{"formula": "tetragonal K2PdBr4 (potassium tetrabromopalladate)", "sg": "P4/mmm, #123", "case": "[001] axis strained uniaxially by +2%", "xc": "PBEsol", "mean electron effective mass [electron masses]": 0.73}